Computed values

Task: estimate the r²SCAN+U result for La2CuO4 [Cmce].
Answer: formation energy -2.92 eV per atom